{"formula": "InGaZnO4 (amorphous, quench rate = 270 K/ps)", "case": "O atom (bonded to 2 In and 1 Ga; 3.80 Å from the defect) at an O vacancy (charge 0; the missing O was bonded to 2 In and 1 Ga; nearest metals Ga at 1.7 Å, In at 2.0 Å, In at 2.5 Å, Zn at 2.9 Å and In at 3.0 Å)", "xc": "r2SCAN", "remark": "not checked against measurements; a learned potential made the glass; with the core hole its sign may differ", "initial-state chemical shift of the O 1s binding energy from its mean in the defect-free film [eV]": -0.18, "initial-state O 1s core-level binding energy shift relative to the same atom in the defect-free structure [eV]": 0.08}